{"formula": "clean InP(110) slab", "case": "surface P atom (bonded to 3 In, and to Hf of the adsorbate; 0.3 Å below the adsorbate-free surface's top heavy atom) beside the adsorbed product of the step Hf(NMe2)4 → Hf(NMe2)3* + NMe2*, adsorbed at a surface density of 0.68 × 10¹⁴ per cm²", "xc": "HSE06 ΔSCF on r²SCAN+rVV10 geometries", "remark": "its lab check passed, but had no case like this; the product may have lower forms", "P 2p3/2 core-electron binding energy (CEBE) from the adsorbate-free substrate's vacuum level on a scale anchored to one measured line [eV]": 133.37, "P 2p3/2 CLS relative to the substrate component [eV]": 0.03}